First-principles data

formula & space group & system & theory & remark & result \\
\hline
low-density amorphous InGaZnO4 (4.75 g/cm³) & - & O atom (bonded to 1 In, 1 Ga and 1 Zn; 2.70 Å from the defect) at an O vacancy holding one H (charge +1; as H on metal; the missing O was bonded to 1 In and 2 Ga; nearest metals In at 2.0 Å, Ga at 2.7 Å, Ga at 2.9 Å, Zn at 3.2 Å and Zn at 3.3 Å) & LAK on r2SCAN geometries & such values missed their lab check; a learned potential made the glass; includes a lasting rearrangement of the glass & ¹⁷O quadrupole coupling C_Q (eQV_zz/h) 5.05 MHz \\
the aqueous conversion of [Ti(SO3)(OH)2(H2O)2] (distorted octahedral, singlet, ligand bound by 2 O) to [Ti(SO3)(OH)2(H2O)] (trigonal bipyramidal, singlet, ligand bound by 2 O) & - & balanced by liquid water; ligand, in any protonation state: sulfite & ωB97M-V/SMD//B3LYP-D4 with no outer waters & not checked against measurements & standard Gibbs free energy change at 25 °C 10.4 kJ/mol \\
platinum incorporated at one Si lattice site 0.4 Å beneath the ZrSi2(021) surface (Si-terminated) & - & axes c < a < b, Pt relaxes off the site & r2SCAN+rVV10 on rescaled rev-vdW-DF2 geometries & the same calculation in rev-vdW-DF2 missed its lab check on pure metals & formation energy of substitutional Pt on the Si site (referenced to the elemental solids) -1.52 eV; E_seg (vs. equivalent site 5.3 Å deep, negative when this site is preferred) -1.43 eV \\
TiO2 in the amorphous state & - & reaction Ti-O + NH3 → Ti-NH2 + H-O of one molecule with one Ti-O bond, one typical bond, r = 1.82 Å, θ(Ti–O–Ti) = 146°, nearest neighbors of attacked Ti: 5 O, of leaving O: 2 Ti & PBE0-D3(BJ) on r2SCAN+rVV10 geometries & a learned potential made the glass & calculated Γ-point band gap of the cell before the molecule is introduced 4.96 eV; calculated Γ-point band gap of the supercell in the pre-reaction complex 4.72 eV \\
AlN(10-10), with one F on each top Al and one H on each top N & - & band of the bend of NH bonded to three Al (12 modes per cell), simulation cell of 0.9 nm² & r2SCAN+rVV10 & - & harmonic freq. (intensity-weighted avg.) 938 cm⁻¹; harmonic wavenumber after deuteration (H → D) 723 cm⁻¹ \\
amorphous InGaZnO_x (In/Ga/Zn molar ratio 5/1/6) & - & O atom (neighbours In at 2.02 Å (which has 5 O), In at 2.19 Å (6 O), In at 2.20 Å (7 O); 2.93 Å from the defect) at an O vacancy (charge +2; the missing O was bonded to 1 In and 3 Zn; nearest metals Zn at 1.8 Å, Zn at 2.4 Å, Zn at 2.5 Å, Zn at 2.9 Å and In at 3.2 Å), broadening = 1 eV, energy calibrated to expt. ZnO peak & LAK with a full core hole on r2SCAN geometries & such values missed their lab check; a learned potential made the glass & onset energy of the oxygen K-edge NEXAFS spectrum at the 0.25 Mb level 530.40 eV; absorption-weighted mean photon energy ⟨E⟩ at the O K edge from 528 to 548 eV 538.39 eV; energy of the 1st of 3 peaks in the oxygen K-edge X-ray absorption spectrum 532.7 eV; energy of the 2nd of 3 maxima in the oxygen K-edge X-ray absorption spectrum 537.9 eV; energy position of peak 3 of 3 in the O K-edge absorption spectrum 545.1 eV \\
reaction CH2CHC* → CH2* + CHC* on Si-terminated PtSi(011) (axes b < a < c) & - & - & RPBE//rev-vdW-DF2 & not checked against measurements & ΔE of reaction with adsorbates at infinite separation 0.62 eV \\
clean W(110) & - & reaction MoCl5 → MoCl5* (between the inhibitors) at a full inhibitor layer of iodoethane (bound by EtI → C2H4* + I* + ½ H2; 2.7 per nm²), supercell area of 1.48 nm² & optB88-vdW//r2SCAN+rVV10 & not checked against measurements; the adsorbed precursor is ionized, so this holds only at about one per cell; the inhibitors move aside, over an unknown barrier; the top may be a constrained point on the way into the layer & activation barrier relative to the adsorbed state 0.18 eV \\
Ia-3 phase of In2O3 with silicon incorporated at 3.12% of its indium sites (9.5×10²⁰ dopants per cm³) & - & periodically repeated neutral dopants, site with 6 O neighbors and point symmetry -3, r2SCAN lattice constants of the pristine host, no SOC & r2SCAN & not checked against measurements; another form is close in energy, and other methods may prefer it & folding-corrected band slope dE/dk at the Fermi surface relative to the undoped band's 0.98; Fermi-surface spectral weight of the unfolded band 97 %; contribution of silicon orbitals to the band on the Fermi surface (FS) 0.8 %; Fermi-surface band character from the original atom on the dopant site, before substitution 1.8 % \\
In2O3 in the amorphous state & - & In atom (bonded to 5 O; to 6 O without the defect; 2.55 Å from the defect) at an O vacancy (charge +2; the missing O was bonded to 4 In; nearest metals In at 2.0 Å, In at 2.4 Å, In at 2.5 Å, In at 2.7 Å and In at 3.2 Å) & HSE06 on r2SCAN geometries & such values missed their lab check, which had only other elements; a learned potential made the glass; includes a lasting rearrangement of the glass & ¹¹⁵In NMR quadrupolar coupling parameter C_Q 339 MHz \\
tetragonal Ta & P42/mnm & point defect Si_Ta, lowest-energy inequivalent site & r2SCAN & - & Bader charge on Si -1.22 e; μ(Si) 0.0 μ_B; defect relaxation volume -7.5 Å^3; closest Si-Ta contact 2.72 Å \\
gas-phase bond fission of SnFBr3 yielding SnBr3 + F & - & - & B2GP-PLYP-D3(BJ)//ωB97X-D3(BJ) & not checked against measurements & dissociation energy at 0 K 4.46 eV \\
(0001)-oriented β-Si3N4 covered by NH2 and NH species at respective areal densities of 6.0 and 6.0 per nm² & - & etch step (*N)2(*NH)Si(OH) + HF(g) + H2O(g) → (*N)2SiF(OH)···*NH2 + H2O(g) (HF adding across the Si-N back bond (to *NH), with H2O as the proton's relay), in-plane cell area of 1.50 nm² & HSE06-D3(BJ)//r2SCAN+rVV10 & r2SCAN+rVV10 missed its lab check on barriers & E_a (from the adsorbed state) 1.34 eV; E_TS (relative to separated reactants) 0.11 eV; back-reaction barrier from an intermediate 0.71 eV \\
isolated F adatom on clean β-Mo2N(001) & - & - & RPBE & the same calculation in r2SCAN+rVV10 missed its lab check on barriers & activation energy for adatom hopping along the easiest direction 0.405 eV \\
cubic RuAl intermetallic & Pm-3m & free-standing (110) slab, 0.84 nm thick,, 4 ML thick & r2SCAN & magnetic here, unlike the bulk, perhaps spuriously; functionals differ widely on its moments & g(E_F), electronic density of states per atom at the Fermi level 0.756 states/(eV atom) \\
orthorhombic HfO2(100) on amorphous SiO2 & - & Hf atom (bonded to 7 O at 2.03 to 2.24 Å; 6.3 Å into the orthorhombic HfO2 from the interface) in a stack & PBEsol ΔSCF on HSE06 geometries & atoms' shifts narrowly missed their lab check; one small model of the interface; the frozen core made Hf's shifts 21% too large in test molecules & Hf 4f core-level shift relative to the mean binding energy inside orthorhombic HfO2 0.07 eV; initial-state part of the Hf 4f shift (relative to the mean line inside the orthorhombic HfO2) 0.08 eV; final-state (screening) part of the Hf 4f shift (relative to the mean line inside the orthorhombic HfO2) -0.01 eV \\
SrTiO3 (perovskite, 8 f.u. cell, 1 Ge in place of Ti) & - & stress-free, space group R3, pseudocubic axes a ≤ b ≤ c & PBEsol & not checked against measurements; functionals disagree on whether it's polar; its symmetry isn't settled; omits the quantum motion that keeps real SrTiO3 non-polar; includes local shifts around the defects & polar displacement parallel to a averaged over titanium sites 0.011 Å; mean polar displacement Δ_Ti along b 0.011 Å; average polar displacement of Ti along c 0.011 Å \\
amorphous In-Ga-Zn oxide (In:Ga:Zn = 4:2:3) & - & Zn atom (bonded to 4 O; 3.57 Å from the defect) at interstitial H (charge -1; as H on metal; nearest metals In at 1.7 Å, In at 2.4 Å, In at 3.1 Å, Zn at 3.3 Å and Zn at 3.6 Å) & HSE06 on r2SCAN geometries & such values missed their lab check; a learned potential made the glass; usually not the lowest form at this charge & nuclear quadrupole coupling constant C_Q of ⁶⁷Zn -20.2 MHz \\
the gas-phase dissociative electron attachment e⁻ + SiH2Et → SiHEt⁻ + H & - & - & PBE0-D3(BJ)//ωB97X-D3(BJ) & not checked against measurements & thermodynamic energy threshold E_thr at 0 K 2.05 eV \\
a-Si2N2O (1.7 NH2 nm⁻², 3.4 OH nm⁻², 3.4 NH nm⁻²) & - & etch step (*NH)(*O)SiF2 + H2O(g) → (*NH)SiF2(OH) + *OH (H2O breaking the Si-O back bond; once the site has reacted with 1 HF), at the Si that starts bonded to F at 1.58, F at 1.60, O at 1.62 and N at 1.68 Å, whose 1.62 Å bond breaks, 1.18 nm² cell & rev-vdW-DF2//r2SCAN+rVV10 & not checked against measurements; its edge-sharing tetrahedra may be unusually reactive; one patch of a glass that a learned potential made; one site of one small amorphous model; the surface is metastable, as it has a lower form & ΔE_rxn from isolated reactants to product 0.08 eV \\
the reaction Ni(iPr-dad)2(g) + 25/2 AlH(CH3)2(g) → NiAl(s) + 23/2 AlH2(CH3)(g) + 17/2 CH3CCH(g) + 4 HCN(g) + 12 H2(g) & - & iPr-dad: 1,4-diisopropyl-1,4-diazabutadiene & ωB97M-V with measured sublimation enthalpies and rev-vdW-DF2's formation energy of the solid & this method missed its lab check & change in enthalpy on reaction, ΔH, at 298 K 29.00 eV \\
Cl-terminated Si(100)-(2×1), one Cl per dimer atom & - & etch step (*Ge)SiCl3 + Cl(g) → *Ge• + SiCl4(g) (Cl• breaking the last Si-Ge back bond, from the Si side; once the site has reacted with 2 Cl2; Ge in place of three of the site's Si neighbours), cell area 1.18 nm² & r2SCAN+rVV10 & not checked against measurements; includes the strain of a crowded layer; without the halogen atom's spin-orbit coupling & E_ads before reaction (negative = bound) -0.39 eV \\
Ge & - & Ti interstitial migration, path: the lowest for long-range travel, charge +1 & HSE06 & the same calculation in r2SCAN missed its lab check & ΔV_m (> 0 if the migration barrier rises under compression) 11.0 Å^3; strain derivative of the migration barrier for biaxial strain in the (001) plane (tensile positive), minimum over orientations -65 meV/%; biaxial strain sensitivity of the activation energy for migration, (001) plane, tension positive, signed maximum over orientations -64 meV/%; (∂E_m/∂ε)_min over orientations, uniaxial stress along [110], tension positive -60 meV/%; maximum strain derivative of the migration barrier over orientations, uniaxial stress along [110] (tensile strain positive) -2 meV/% \\
reaction AlH(CH3)2(g) + SiH2Cl2(g) → Al(SiHCl2)(CH3)2(g) + H2(g) & - & - & r2SCAN-D4//ωB97X-D3(BJ) & not checked against measurements & enthalpy of reaction at 298 K 0.7 kJ/mol \\